KGe6 [Cmcm] by HISS => volume 23 Å³/atom